With r2SCAN, we obtain for a-Fe67Co18Nb8P7 (remark: a learned potential made the glass) a harmonic specific heat at 500 K of 0.419 J/(g K) and a harmonic specific heat at 600 K of 0.423 J/(g K).
With r²SCAN+rVV10, we obtain for a-Si0.61Al0.39O1.18N0.42 (remark: a learned potential made the glass) a harmonic specific heat at 100 K of 0.220 J/(g K), a harmonic specific heat at 150 K of 0.382 J/(g K), a harmonic specific heat at 200 K of 0.523 J/(g K), a harmonic specific heat at 250 K of 0.643 J/(g K), a harmonic specific heat at 300 K of 0.742 J/(g K) and a harmonic specific heat at 400 K of 0.888 J/(g K).
With r2SCAN, we obtain for a-Fe62B26Si12 (remark: a learned potential made the glass) a harmonic specific heat at 500 K of 0.566 J/(g K) and a harmonic specific heat at 600 K of 0.579 J/(g K).
Calculations on a-C67Si33 (2.208 g/cm3) with r²SCAN+rVV10 (remark: a learned potential made the glass) yield a harmonic specific heat at 500 K of 1.08 J/(g K) and a harmonic specific heat at 600 K of 1.16 J/(g K).
With r2SCAN, we obtain for amorphous Mo58N33Ti9 (remark: a learned potential made the glass; some cells are partly ordered) a harmonic specific heat at 500 K of 0.358 J/(g K) and a harmonic specific heat at 600 K of 0.366 J/(g K).
Calculations on a-SiO2-ZrO2 (molar ratio 76:24) with r²SCAN+rVV10 (remark: a learned potential made the glass; the cells have voids) yield a harmonic specific heat at 100 K of 0.234 J/(g K), a harmonic specific heat at 150 K of 0.362 J/(g K), a harmonic specific heat at 200 K of 0.467 J/(g K), a harmonic specific heat at 250 K of 0.553 J/(g K), a harmonic specific heat at 300 K of 0.625 J/(g K) and a harmonic specific heat at 400 K of 0.731 J/(g K).
Calculations on a-Ge48Te34Se18 with r²SCAN+rVV10 (remark: a learned potential made the glass) yield a harmonic specific heat at 100 K of 0.204 J/(g K), a harmonic specific heat at 150 K of 0.235 J/(g K), a harmonic specific heat at 200 K of 0.249 J/(g K), a harmonic specific heat at 250 K of 0.256 J/(g K), a harmonic specific heat at 300 K of 0.260 J/(g K) and a harmonic specific heat at 400 K of 0.264 J/(g K).
Calculations on a-S53As29Ga18 with r²SCAN+rVV10 (remark: a learned potential made the glass) yield a harmonic specific heat at 100 K of 0.268 J/(g K), a harmonic specific heat at 150 K of 0.348 J/(g K), a harmonic specific heat at 200 K of 0.395 J/(g K), a harmonic specific heat at 250 K of 0.423 J/(g K), a harmonic specific heat at 300 K of 0.440 J/(g K) and a harmonic specific heat at 400 K of 0.459 J/(g K).
Calculations on a-ZrO2–Ta2O5–HfO2 (70.5 mol% ZrO2, 13.6 mol% Ta2O5, 15.9 mol% HfO2) with r²SCAN+rVV10 (remark: a learned potential made the glass) yield a harmonic specific heat at 100 K of 0.146 J/(g K), a harmonic specific heat at 150 K of 0.225 J/(g K), a harmonic specific heat at 200 K of 0.287 J/(g K), a harmonic specific heat at 250 K of 0.334 J/(g K), a harmonic specific heat at 300 K of 0.367 J/(g K) and a harmonic specific heat at 400 K of 0.411 J/(g K).
Calculations on a-Te39Ge30Sb19Sn12 with r²SCAN+rVV10 (remark: a learned potential made the glass) yield a harmonic specific heat at 100 K of 0.183 J/(g K), a harmonic specific heat at 150 K of 0.205 J/(g K), a harmonic specific heat at 200 K of 0.215 J/(g K), a harmonic specific heat at 250 K of 0.220 J/(g K), a harmonic specific heat at 300 K of 0.222 J/(g K) and a harmonic specific heat at 400 K of 0.225 J/(g K).
Calculations on a-TiO2–Ta2O5–BaO (81.8 mol% TiO2, 10.5 mol% Ta2O5, 7.7 mol% BaO) with r²SCAN+rVV10 (remark: a learned potential made the glass) yield a harmonic specific heat at 100 K of 0.192 J/(g K), a harmonic specific heat at 150 K of 0.300 J/(g K), a harmonic specific heat at 200 K of 0.385 J/(g K), a harmonic specific heat at 250 K of 0.450 J/(g K), a harmonic specific heat at 300 K of 0.497 J/(g K) and a harmonic specific heat at 400 K of 0.560 J/(g K).
Calculations on amorphous Si56Al22Zr22 oxynitride with 22% N with r²SCAN+rVV10 (remark: a learned potential made the glass) yield a harmonic specific heat at 100 K of 0.205 J/(g K), a harmonic specific heat at 150 K of 0.338 J/(g K), a harmonic specific heat at 200 K of 0.451 J/(g K), a harmonic specific heat at 250 K of 0.545 J/(g K), a harmonic specific heat at 300 K of 0.621 J/(g K) and a harmonic specific heat at 400 K of 0.731 J/(g K).
With r²SCAN+rVV10, we obtain for a-B11Si89 (2.244 g/cm3) (remark: a learned potential made the glass) a harmonic specific heat at 100 K of 0.303 J/(g K), a harmonic specific heat at 150 K of 0.478 J/(g K), a harmonic specific heat at 200 K of 0.607 J/(g K), a harmonic specific heat at 250 K of 0.695 J/(g K), a harmonic specific heat at 300 K of 0.756 J/(g K) and a harmonic specific heat at 400 K of 0.830 J/(g K).
Calculations on a-S40Te29Se16Ge15 with r²SCAN+rVV10 (remark: a learned potential made the glass) yield a harmonic specific heat at 500 K of 0.330 J/(g K) and a harmonic specific heat at 600 K of 0.333 J/(g K).
With r²SCAN+rVV10, we obtain for a-SnO2-HfO2-In2O3 (molar ratio 82.1:15.4:2.6) (remark: a learned potential made the glass) a harmonic specific heat at 500 K of 0.415 J/(g K) and a harmonic specific heat at 600 K of 0.429 J/(g K).
Calculations on a-TiO2–La2O3–Al2O3 (57.1 mol% TiO2, 24.3 mol% La2O3, 18.6 mol% Al2O3) with r²SCAN+rVV10 (remark: a learned potential made the glass) yield a harmonic specific heat at 500 K of 0.590 J/(g K) and a harmonic specific heat at 600 K of 0.612 J/(g K).
With r²SCAN+rVV10, we obtain for a-Zr0.8Mg0.12Sr0.08O1.38N0.28 (remark: a learned potential made the glass) a harmonic specific heat at 100 K of 0.183 J/(g K), a harmonic specific heat at 150 K of 0.285 J/(g K), a harmonic specific heat at 200 K of 0.365 J/(g K), a harmonic specific heat at 250 K of 0.424 J/(g K), a harmonic specific heat at 300 K of 0.466 J/(g K) and a harmonic specific heat at 400 K of 0.518 J/(g K).
Calculations on a-SiO2–La2O3–Al2O3 (81.7 mol% SiO2, 12.4 mol% La2O3, 5.9 mol% Al2O3) with r²SCAN+rVV10 (remark: a learned potential made the glass) yield a harmonic specific heat at 500 K of 0.711 J/(g K) and a harmonic specific heat at 600 K of 0.752 J/(g K).
With r²SCAN+rVV10, we obtain for amorphous Al80Li20 oxide (remark: a learned potential made the glass) a harmonic specific heat at 500 K of 1.10 J/(g K) and a harmonic specific heat at 600 K of 1.15 J/(g K).
Calculations on a-Mo59Ta41 with r2SCAN (remark: a learned potential made the glass) yield a harmonic specific heat at 100 K of 0.131 J/(g K), a harmonic specific heat at 150 K of 0.159 J/(g K), a harmonic specific heat at 200 K of 0.172 J/(g K), a harmonic specific heat at 250 K of 0.178 J/(g K), a harmonic specific heat at 300 K of 0.182 J/(g K) and a harmonic specific heat at 400 K of 0.186 J/(g K).
With r²SCAN+rVV10, we obtain for a-TiO2–Nb2O5–TeO2 (74.3 mol% TiO2, 4.7 mol% Nb2O5, 20.9 mol% TeO2) (remark: a learned potential made the glass) a harmonic specific heat at 100 K of 0.219 J/(g K), a harmonic specific heat at 150 K of 0.338 J/(g K), a harmonic specific heat at 200 K of 0.433 J/(g K), a harmonic specific heat at 250 K of 0.504 J/(g K), a harmonic specific heat at 300 K of 0.557 J/(g K) and a harmonic specific heat at 400 K of 0.626 J/(g K).
With r²SCAN+rVV10, we obtain for a-B28C65H7 (1.862 g/cm3) (remark: a learned potential made the glass) a harmonic specific heat at 500 K of 1.48 J/(g K) and a harmonic specific heat at 600 K of 1.65 J/(g K).
Calculations on a-ZrO2-Nb2O5 (molar ratio 87:13) with r²SCAN+rVV10 (remark: a learned potential made the glass) yield a harmonic specific heat at 100 K of 0.180 J/(g K), a harmonic specific heat at 150 K of 0.284 J/(g K), a harmonic specific heat at 200 K of 0.364 J/(g K), a harmonic specific heat at 250 K of 0.423 J/(g K), a harmonic specific heat at 300 K of 0.466 J/(g K) and a harmonic specific heat at 400 K of 0.521 J/(g K).
Calculations on amorphous In8Se72Te20 with r²SCAN+rVV10 (remark: a learned potential made the glass) yield a harmonic specific heat at 100 K of 0.208 J/(g K), a harmonic specific heat at 150 K of 0.238 J/(g K), a harmonic specific heat at 200 K of 0.251 J/(g K), a harmonic specific heat at 250 K of 0.258 J/(g K), a harmonic specific heat at 300 K of 0.262 J/(g K) and a harmonic specific heat at 400 K of 0.267 J/(g K).